| compound | space group | theory | remark | longitudinal wave velocity of the polycrystalline aggregate [km s⁻¹] | polycrystalline transverse sound velocity [km s⁻¹] | ΘD (elastic) [K] |
|---|---|---|---|---|---|---|
| Sc4TeSe5 | C2 | DFT-PBEsol | - | 4.681 | 2.429 | 278.9 |
| monoclinic Ru2W2CN | Pm, No. 6 | DFT-PBEsol | - | 5.855 | 3.035 | 448.6 |
| monoclinic SnZn2Se2S2 | C2, No. 5 | DFT-PBEsol | - | 3.751 | 2.166 | 250.4 |
| InAl3As2SbP | Pm | DFT-PBEsol | - | 5.123 | 2.841 | 322.5 |
| double perovskite TaAlSr2O6 | - | DFT-PBEsol | - | 7.054 | 4.118 | 597.9 |
| orthorhombic V2Ti2CN | Imm2, No. 44 | DFT-PBEsol | - | 8.176 | 4.619 | 673.0 |
| cubic Zr3HfP4 | Pm-3m, No. 221 | PET-OMAD-S (machine-learned potential) | - | 5.785 | 3.021 | 385.5 |
| cubic PbMgCs2Cl6 | Fm-3m, No. 225 | PET-MAD-S 1.6 (machine-learned potential) | - | 3.584 | 1.958 | 207.4 |
| monoclinic Rh2Zn2InScO8 | C2/m, No. 12 | DFT-PBEsol | - | 6.155 | 2.939 | 436.7 |
| monoclinic Al2GaInSbAs3 | Cm, No. 8 | DFT-PBEsol | - | 4.714 | 2.641 | 297.4 |
| orthorhombic PdAs2 | Pnnm, No. 58 | DFT-PBEsol | - | 4.916 | 2.467 | 311.6 |
| AlCo3Pt2 | P2/m | DFT-PBEsol | - | 5.116 | 2.714 | 389.4 |
| half-Heusler BiIrHf | - | PET-OMat-S (machine-learned potential) | - | 3.745 | 1.950 | 230.2 |
| cubic RhVGe | F-43m, No. 216 | PET-OMat-S (machine-learned potential) | - | 5.707 | 2.866 | 378.2 |
| Pt2Si | Fm-3m | PET-OMAD-S (machine-learned potential) | - | 4.264 | 1.640 | 223.3 |
| cubic ZnPtRhY | F-43m, No. 216 | SevenNet-0 (machine-learned potential) | doubtful: the cell is unstable against strain in DFT | 3.496 | 0.420 | 55.00 |
| monoclinic Y6Sb3AsSe2 | C2, No. 5 | DFT-PBEsol | - | 4.708 | 2.736 | 305.1 |
| LaCu4In | F-43m | WC | - | 4.300 | 2.167 | 285.0 |
| orthorhombic NbTaSi | Fmmm, No. 69 | DFT-PBEsol | - | 5.890 | 3.263 | 430.4 |
| monoclinic Al4N3P | Pm, No. 6 | DFT-PBEsol | - | 9.336 | 5.215 | 745.1 |
| tetragonal V4Zr3HfGe4 | I4mm, No. 107 | DFT-PBEsol | - | 5.805 | 3.161 | 413.7 |
| CsRbAl2S4 | C2 | DFT-PBEsol | - | 3.134 | 1.719 | 185.7 |
| orthorhombic AlGaSb2 | Pmm2, No. 25 | DFT-PBEsol | - | 4.367 | 2.482 | 267.5 |
| cubic Zn3PdN | Pm-3m, No. 221 | SevenNet-l3i5 (machine-learned potential) | - | 5.080 | 2.139 | 301.4 |
| cubic CuCo7 | Fm-3m, No. 225 | PET-OMat-S (machine-learned potential) | - | 5.841 | 3.175 | 474.6 |
| TaPtTl | F-43m | PET-OMat-S (machine-learned potential) | - | 3.769 | 1.868 | 226.1 |
| cubic InPO4 | F-43m, No. 216 | SevenNet-0 (machine-learned potential) | - | 6.416 | 2.305 | 274.5 |
| cubic CuCo4Zr | F-43m, No. 216 | SevenNet-l3i5 (machine-learned potential) | - | 4.995 | 2.146 | 308.3 |
| orthorhombic GaIn2BSb2P2 | Pmm2, No. 25 | PET-OMAD-S (machine-learned potential) | - | 4.265 | 2.183 | 253.8 |
| orthorhombic Sr4SeTeS2 | Cmmm, No. 65 | HISS+SOC | - | 4.514 | 2.672 | 281.3 |
| ScAgGa | Imm2 | DFT-PBEsol | - | 4.833 | 2.658 | 336.7 |
| monoclinic Ir2Cr | C2/m, No. 12 | DFT (r2SCAN) | - | 5.322 | 3.102 | 427.9 |